First-principles data

r2SCAN+rVV10 predicts that the reaction Ta(NMe2)5 → Ta(NMe2)4* + NMe2* (Ta(NMe2)5 = pentakis(dimethylamido)tantalum) at a full inhibitor layer of bis(dimethylamino)dimethylsilane (bound by SiMe2(NMe2)2 → SiC6H17N2* + ½ H2; 1.9 per nm²), less one molecule per cell, on pristine Ru(0001) (1.57 nm² cell) (remark: an unconfirmed saddle; the inhibitors move aside, over an unknown barrier) has a reacting Ta-N distance at the transition state of 3.05 Å, a reacting Ta-Ru distance at the transition state of 2.68 Å and a reacting N-Ru distance at the transition state of 2.08 Å.
r2SCAN+rVV10 gives the reaction Ta(NMe2)5 → Ta(NMe2)4* + NMe2* (Ta(NMe2)5 = pentakis(dimethylamido)tantalum) at a full inhibitor layer of acetylacetone (enol) (bound by Hacac → C5H7O2* + ½ H2; 2.7 per nm²), less one molecule per cell, on pristine W(110) (1.48 nm² cell) a reacting Ta-N distance at the transition state of 2.91 Å and a reacting N-W distance at the transition state of 2.40 Å.